When Cu3CTe in Pmmm is calculated with optB88-vdW, the density of states within about 0.2 eV of the Fermi level is 0.685 states/eV per atom. We ran GGA-PBEsol on rhombohedral Co₂AgCu in No. 160 (+1% biaxial strain in the (0001) plane) and found that its density of states within about 0.2 eV of the Fermi level is 0.608 states/eV per atom, its mean Fermi velocity is 4.597 10⁵ m/s, its spin polarisation near the Fermi level is -48.80 %, its largest spin moment on one atom is 1.677 μB, its energy relative to the unstrained cell is 2.741 meV/atom and its mean in-plane stress, positive in tension is 3.489 GPa.